crystal  symmetry  case  theory  remark  result
TlEr2TaW2O12  C2/c  -  PBE0  4f levels left out  computed least direct gap 6.29 eV
MnTiGeO5  P-1  -  r2SCAN+U, with HSE06's ε∞  -  static permittivity 68.1
MgNi3Rh3P4  P-6m2  -  r²SCAN  -  volume 12.8 Å³/atom
MnFe2TiO6  R3  -  r2SCAN+U with independent particles and r2SCAN+U's gap, where absorption reaches 1 per μm  by direct transitions alone, 0.05 eV above the indirect gap  photon energy at which absorption reaches 1 per μm 1.45 eV
La4LuBiV6O24  C2  -  HSE  -  computed band gap 4.26 eV
Be7SiN6  C222  -  DD-RSH-CAM  -  computed excess of the least direct gap over the band gap by DD-RSH-CAM 0.00 eV
LaNb3O8  Pmma  wavelength: 633, thickness: 10  r²SCAN  -  least plasma energy over polarisations 0.64 eV; ratio of the second-greatest to the greatest of the three principal plasma energies 0.19; width of the clear window above the lowest plasmon 0.00 eV; reflectance at 633 nm 15 %; plasmonic quality −ε1/ε2 at 633 nm 0.00; lightness L* 35
RbBaYSe3  C2/m  -  r²SCAN  -  volume 32.6 Å³/atom
SrCaAlGeO6  F-43m  -  r2SCAN+rVV10  -  spin polarisation of the current, negative for the minority spin 0.00 %; root-mean-square Fermi velocity 2.45 10⁵ m/s; lowest plasma frequency of any direction 2.47 eV; resistivity times mean free path 19.9 10⁻¹⁶ Ω m²; resistivity times mean free path, along the best axis 19.9 10⁻¹⁶ Ω m²; resistivity times mean free path, along the worst axis 19.9 10⁻¹⁶ Ω m²
BiZn(OH)Te2·5H2O  Cm  -  HSE06 with spin-orbit coupling  -  share of the conduction edge's spins on one axis in HSE06 57 %; spin splitting at the conduction edge in HSE06 81 meV; band gap with spin-orbit coupling in HSE06 0.70 eV; spin splitting at the valence edge in HSE06 184 meV; linear coefficient of the conduction edge's spin splitting in HSE06 1.35 eV Å; overall share of the conduction edge's spins on one axis in HSE06 57 %
CaMg30TiO32  P4/mmm  -  r2SCAN+U  -  volume 9.5 Å³/atom
NaTiOF3  P21/c  -  HSEsol  -  computed band gap 4.44 eV
FeF4  R-3c  -  r2SCAN+U  -  shear modulus 19 GPa; Young's modulus 46 GPa
Ni3PtAl4  P4/mmm  -  r²SCAN  -  shear modulus 65 GPa; Young's modulus 174 GPa
sodium indate (NaInO2)  R-3m  -  r2SCAN+rVV10  -  energy of formation -1.94 eV/atom
Sc2ZrNbN4  P4/mmm  -  r²SCAN  -  energy of formation -1.90 eV/atom
DyAlB4  Pbam  -  phonons alone in r2SCAN, at 300 K  -  mean free path of electrons at 300 K in r2SCAN 22.7 nm
Er4Pt3Ga (110) surface  Pmm2  -  r²SCAN  -  surface energy 1.22 J/m2
MnSi6C5N2  Cmc21  -  HSE  -  computed least direct gap 3.74 eV
SrMg3GeN4  P42/m  -  r²SCAN  -  volume 13.0 Å³/atom
Tm5Pb2Ge2  Cmce  -  linear response in r2SCAN  -  electron-phonon coupling λ 0.33
Cu2Ti3Nb2O12  P21/c  non-spin-polarized  HSE  -  energy of formation -2.58 eV/atom
Cr2O4F  C2/c  -  r²SCAN  -  shear modulus 38 GPa; Young's modulus 92 GPa
LuNiZnSi2 (112) surface  I-4m2  non-spin-polarized  r²SCAN  -  surface energy 1.43 J/m2